Computed values

BaCuO₄ (space group P1̄) by r2SCAN+U -> enthalpy of formation -1.32 eV/atom